Simulation summary

With r2SCAN+rVV10, we obtain for the reaction Si-O + H2S → Si-SH + H-O of one molecule with one Si-O bond in methyl-terminated OSG (SiCOH) with Me/Si = 1.0 (Si22C22O33H66 cell) (at one 1.64 Å bond picked for a low transition state, with the attacked Si bonded to 3 O and 1 C, and the leaving O to 2 Si at an angle of 127° to the bond) (remark: this method missed its lab check on reaction energies; the glass is a bond-switching model) a ΔG_r (T = 25 °C, p_i = 1 bar for every gas) of 1.12 eV, a ΔG_r (T = 400 °C, p_i = 1 bar for every gas) of 1.72 eV and a ΔG_r (T = 900 °C, p_i = 1 bar for every gas) of 2.47 eV. With rev-vdW-DF2//r2SCAN+rVV10, we obtain for the reaction SiH4(g) → SiH3* + H* (dissociative adsorption) at the two atoms of one dimer (bare As and bare As) on clean InAs(001)(2×4)-β2 (the dimer is a top one, 2.96 nm² cell) (remark: not checked against measurements) an E_ads before reaction (negative = bound) of -0.26 eV and a reaction energy with the separated reactants as the zero of energy, to the product of 0.12 eV. With r2SCAN+rVV10 + transition-state theory with a kT/h prefactor, we obtain for an O vacancy near the interface of Al2O3 on cation-terminated In0.5Ga0.5As(001) (2.0 Å into the amorphous Al2O3 from interface 1, the upper cation-terminated (001) face of In0.5Ga0.5As against Al2O3, total charge 0, reaction: the O vacancy + H2 → 2 H on its cations) (remark: one path at one site in one model; not checked against measurements) a log10 of the ZPE-corrected forward rate constant in s⁻¹ at 125 °C of 3.9, a log10 of the ZPE-corrected forward rate constant in s⁻¹ at 400 °C of 7.8, a log10 of the ZPE-corrected reverse rate constant in s⁻¹ at 125 °C of -8.9 and a log10 of the ZPE-corrected reverse rate constant in s⁻¹ at 400 °C of 0.2. With r²SCAN, we obtain for a La dopant on a Hf site complexed with the H interstitial in ferroelectric orthorhombic hafnia (in its lowest form at each charge) (remark: not checked against measurements) a P_min (q = -2, E_F at VBM), lowest principal value of the elastic dipole tensor P_ij (P > 0 for expansion) of 16.0 eV, an intermediate principal value of the force dipole tensor (elastic dipole, positive for dilation of the crystal) in the -2 charge state, E_F at the valence band top of 19.7 eV and a highest principal component of the elastic dipole tensor, P_max (charge state -2, Fermi level at the valence band maximum, positive for expansion of the host) of 33.8 eV. With r²SCAN, we obtain for a free-standing 1.47 nm thick (100) film of Cu3Al (Pmmn) (with the a axis shorter than b, 7 atomic layers, 300 K, current along [001], by projection on atomic spheres) a layer-resolved ballistic conductance fraction (layer 1 from the top, mixed Al–Cu plane) of 15.4 %, a layer-resolved ballistic conductance fraction (layer 2 from the top, mixed Al–Cu plane) of 14.1 %, a layer-resolved ballistic conductance fraction (layer 3 from the top, mixed Al–Cu plane) of 13.6 % and a layer-resolved ballistic conductance fraction (layer 4 from the top, mixed Al–Cu plane) of 13.8 %. Calculations on Tc on Si's site in alpha-quartz SiO2 (P3221) (charge -1, spin 2, about C2 symmetry, nucleus: O with 2 Si at 1.60 to 1.61 Å, 3.98 Å from the atom with the most spin, mean of 2 alike) with r2SCAN on HSE06 geometries (remark: in a test radical the isotropic part was over 25% off the all-electron value) yield a ¹⁷O isotropic hyperfine coupling constant of -0.91 MHz and an anisotropic ¹⁷O hyperfine coupling constant b (A∥ = a + 2b) of -0.23 MHz. Calculations on Mo substituting for Co at the Σ11 (113)[1-10] symmetric tilt grain boundary in fluorite CoSi2 (1.07 solute atoms per nm²) with GGA-PBEsol (remark: not checked against measurements) yield a segregation energy from the same sort of site in bulk CoSi2 (negative if bound) at the most stable site of -1.57 eV. Calculations on a Tc dopant on an Al site in wurtzite aluminum nitride (net spin 0 μB at charge 0 and 1 μB at charge -1, in a metastable form at charge -1) with r²SCAN (remark: such energies were too low in their lab check) yield a vertical PL energy, conduction band electron captured by the defect at q = 0 of 0.43 eV, a vertical optical ionization energy, electron to the conduction band, initial charge state -1 of 1.88 eV, a vertical emission energy for radiative hole capture at charge state -1 of 3.02 eV and a vertical photoionization energy for hole emission from charge state 0 of 4.48 eV. With r²SCAN, we obtain for β-Ga2O3 (C2/m) with substitutional Bi_Ga at a concentration of 1.6×10²¹ cm⁻³ (4.17% of Ga sites) (periodic array of neutral dopants, site beside 6 O, at the undoped r2SCAN lattice, site symmetry m) (remark: not checked against measurements) an avg. NN bond length at the Bi atom of 2.282 Å, a shortest distance from Bi to an atom in its first coordination shell of 2.208 Å, a longest Bi nearest-neighbor bond length of 2.354 Å, a Bi offset from the regular lattice position of 0.23 Å, an average first-nearest-neighbor (1NN) distance at the host site prior to substitution of 1.998 Å and a mean linear eigenstrain of the cell of 0.883 %. Calculations on V_Ta-mediated W_Ta diffusion in B1 tantalum monocarbide (path: the lowest for long-range travel) with GGA-PBEsol (remark: not checked against measurements) yield a migration barrier E_m of 5.28 eV. Calculations on the adsorbed product of the step O-H* + InCp → O-In* + CpH on hydroxyl-covered wurtzite-type ZnO(0001) bearing 5.6 bridge-bonded OH groups per square nanometer (coverage 0.92 per nm²) with r2SCAN on r2SCAN+rVV10 geometries (remark: the slab has an unscreened polarization field; the product may have lower forms) yield a vacuum level (VL) shift due to the adsorbate, referenced to the adsorbate-free surface of 0.82 eV. Calculations on a single cobalt adatom on the (111) surface of iridium with quarter-monolayer carbon coverage with RPBE (remark: not checked against measurements; the added element's arrangement is assumed) yield an adatom migration barrier for hopping in the most favourable direction of 1.457 eV. Calculations on the fourth transition state in the aqueous cleavage of the Ge-Ge bond of Ge(OH)2F-GeH3 (a cluster model of germanium) by F⁻ (3 further explicit waters, etchant at 1 mol/L, associative path; at this point: 2 H transfers) with ωB97M-V/SMD//B3LYP-D4 yield an IAO charge on the central Ge atom of 1.82 e and a partial charge on the leaving germanium from intrinsic atomic orbital analysis of -0.33 e. Calculations on a Zn atom (with a share of the trapped electrons; neighbours O at 1.91, 1.99 and 2.16 Å; nearest metal Ga at 2.34 Å; 2.56 Å from the defect) at interstitial H (charge -1; as a hydroxyl; nearest metals Zn at 2.5 Å, Ga at 2.5 Å, Zn at 2.6 Å, Ga at 2.8 Å and Ga at 3.0 Å) in amorphous Ga-Zn-O with Ga:Zn = 5:1 with r2SCAN ΔSCF (remark: not checked against measurements; a learned potential made the glass; metals trap two of the electrons; without the cell's charged background, about 0.2 eV higher per unit of positive charge) yield a Zn 2p BE shift vs. mean Zn BE of the defect-free film of -0.68 eV. With GGA-PBEsol, we obtain for HfOsP (P-62m) (remark: not checked against measurements; the lattice has imaginary phonons at 295 K in one or more functionals) a combined area of the spin-up and spin-down Fermi surfaces of 19.9 Å⁻², a v_F (Fermi-surface average) of 3.31 ×10⁵ m/s and an electronic density of states at the Fermi energy, N(E_F) of 0.703 states/(eV atom). Calculations on F on O's site next to La on Hf's site in HfZrO4 (Pc) (polar orthorhombic phase, Hf and Zr in alternate (001) planes, charge -1, spin 1/2, on the O site with 1 Hf and 2 Zr at a mean 2.11 Å, about C1 symmetry, nucleus: Hf with 7 O at 2.05 to 2.23 Å, 3.38 Å from the atom with the most spin) with DD-PBE0 on HSE06 geometries (remark: hardly checked against measurements for such a metal; the isotropic part lacks core polarization) yield an isotropic hyperfine coupling constant of ¹⁷⁷Hf of 28.8 MHz and a dipolar ¹⁷⁷Hf hyperfine coupling constant T (A∥ = a_iso + 2T) of -0.86 MHz. Calculations on a C dopant on an O site complexed with a Zn dopant on an Al site in alpha-aluminum oxide (R-3c) (charge +2, C1 symmetry, local vibrational mode: the 2nd highest of 2, an asymmetric O-C-O stretch) with PBEsol at r2SCAN's lattice (remark: its lab check passed, but had no case like this) yield a harmonic wavenumber ν̃ of 946 cm⁻¹. Calculations on the etch step (*Ge)(*GeF)(*Si)SiF + H(g) → (*GeF)(*Si)SiHF + *Ge• (H• breaking the Si-Ge back bond, from the Si side) on Si0.5Ge0.5(100)-(2×1), with one F on each dimer atom (at a site with one Si that starts bonded to F at 1.59, Si at 2.35, Ge at 2.39 and Ge at 2.47 Å, whose 2.39 Å bond breaks, 1.22 nm² cell) with HSE06-D3(BJ)//r2SCAN+rVV10 (remark: not checked against measurements; one random arrangement of the alloy) yield a product energy minus the sum of the isolated reactant energies of -1.13 eV. With HSE, we obtain for a Fe dopant on a Ti site in rutile titania (charge -1, spin 5/2, about D2h symmetry) a spin population summed over all Fe atoms of 4.29 electrons, a spin population summed over all O atoms of 0.62 electrons and a spin population summed over all Ti atoms of 0.09 electrons. Calculations on (Zn, Si) co-doped layered hexagonal AlN with 16.7% Zn and 16.7% Si on the cation sites, layers held flat (clamped to the wurtzite phase's (0001) plane at +3% biaxial strain, one quasi-random Al32Zn8Si8N48 cell) with r²SCAN (remark: not checked against measurements) yield a ΔE relative to the wurtzite film of 328.3 meV per formula unit. Calculations on a parallel-plate capacitor of wurtzite-type Al0.75Y0.25N(0001) with both Mo(110) plates grounded (8 cation planes thick, ordered alloy with zigzag chains of the rarer cation, bcc Mo strained to fit the film, single domain, at the interface that the polarization points toward) with r2SCAN+rVV10 (remark: not checked against measurements; the electrode is strained by up to 5.1%; an interface reacted; the film reconstructed here) yield a vertical distance between the outermost film cations and the electrode's surface plane of 2.59 Å, a buckling of the interfacial electrode plane of 0.53 Å, a Bader charge per unit area of the electrode half nearer the interface of -1.89 e/nm², a mean Bader charge on the outermost nitrogen atoms of the film of -2.21 e and a signed distance from the film's outermost cation plane to its outermost nitrogen atom (outward positive) of 1.35 Å. Calculations on the etch step *RuCl + *Cl → RuCl2(g) (the Ru is an adatom, and takes Cl from the terrace) on RuAl(110) with 6.0 Cl per nm² on its terrace (1.00 nm² cell) with rev-vdW-DF2//r2SCAN+rVV10 (remark: not checked against measurements; its electronic state is in doubt; r2SCAN+rVV10's magnetism here may be an artefact) yield a surface reaction energy before product desorption of 0.11 eV and a reaction energy to the adsorbed product in its lowest form found of 0.11 eV. Calculations on Al(CH3)3* on (CH3)3CN-precovered Mo(110), 2.9 (CH3)3CN nm⁻² (1.75 nm² cell) with r2SCAN+rVV10//rev-vdW-DF2 (remark: the same calculation in rev-vdW-DF2 missed its lab check on clean surfaces; an adsorbed state may be short-lived; the clean surface's cell may differ in width) yield a ΔΔE_ads vs. clean surface (positive = weaker binding) of 1.12 eV. Calculations on the reaction Si3H8* → SiH3SiH2* + SiH3* on Ni/Si-terminated NiSi(111) precovered with 1.9 acac per nm² (1.54 nm² cell, acac: acetylacetonate) with RPBE//rev-vdW-DF2 (remark: the surface itself rearranges; only an estimate, as no saddle converged; the clean surface's cell may differ in width) yield a transition-state destabilisation relative to the clean surface, both energies referenced to the gas (positive = less stable) of 0.91 eV. Calculations on heavily boron-doped 3C-SiC (F-43m) with 1.56% silicon-site substitution (7.6×10²⁰ cm⁻³) (periodic array of neutral dopants, at the undoped r2SCAN lattice) with r²SCAN (remark: the same calculation in HSE06 missed its lab check) yield a change in m_opt with SOC relative to without SOC (undoped host, RBA, matched hole density) of 1 %. With LC-ωPBE-D3(BJ)/SMD//B3LYP-D4, we obtain for aqueous Zr-O scission with H2O2 as the etching species (no O-O cleavage, Zr(OH)F2-OZr(OH)3 cluster for ZrO2) (3 further explicit waters, etchant at 1 mol/L, an alternative to the lowest path found, a path on which the metal first binds the new group) (remark: this method missed its lab check; the metal has fewer neighbors than in many solids, so may react far more easily than its film; the metal may hold too few waters; ωB97M-V's barriers on metals are below measured ones; forms with a further bridge, which can be much lower, were left out) a ΔG‡(25 °C, largest rise from reactants or any earlier minimum) of 69.3 kJ mol⁻¹. With PBEsol on r2SCAN geometries, we obtain for V_N-mediated Cd_N diffusion in TiAlN2 (I4_1/amd) (an ordered alloy) (remark: not checked against measurements; activation energies built on it missed their lab check) an E_m in the (001) plane of 3.36 eV and an upper-bound activation energy for migration in three dimensions of 3.58 eV. Calculations on an O atom (bonded to 3 In and 1 Zn at 1.99 to 2.38 Å) in amorphous In-Zn-O with In:Zn = 1:1 (defect-free, quenched sample 7) with r2SCAN with semicore states (remark: such values missed their lab check; a learned potential made the glass; the sign means little, as η is near 1) yield a ¹⁷O QCC (C_Q) of 2.04 MHz. With transition-state theory on PBEsol with r2SCAN+rVV10's prefactor, we obtain for an isolated Ni atom on a single MoSe2 layer (remark: the same calculation in r2SCAN+rVV10 missed its lab check on barriers) an adatom hop rate per path along the easy diffusion direction at 25 °C of 0.00031 s⁻¹, an adatom hop rate per path along the easy diffusion direction at 100 °C of 0.58 s⁻¹, an adatom hop rate per path along the easy diffusion direction at 250 °C of 3000 s⁻¹ and an adatom hop rate per path along the easy diffusion direction at 400 °C of 350000 s⁻¹. With GGA-PBEsol, we obtain for wurtzite ZnS doped with 33.3% Cd on the cation sites (stress-free, one quasi-random Zn32Cd16S48 cell) (remark: not checked against measurements) a thickness-mode electromechanical coupling coefficient kt² of 0.7 %. With r2SCAN+rVV10//rev-vdW-DF2, we obtain for the reaction CHCHCCHO* + O* → CHCHCCO* + OH* on Rh(100) (remark: the same calculation in rev-vdW-DF2 missed its lab check) an activation energy relative to the separately adsorbed reactants of 1.73 eV. With DD-PBE0 on HSE06 geometries, we obtain for an Al dopant on a Ga site complexed with a Ca dopant on a Ga site in wurtzite gallium(III) nitride (P6_3mc) (charge +1, spin 1, about C1 symmetry, nucleus: Ca with 4 N at 2.19 to 2.27 Å, part of the defect, 2.27 Å from the atom with the most spin) (remark: the sign means little, as η is near 1) a C_Q(⁴³Ca) of -3.15 MHz.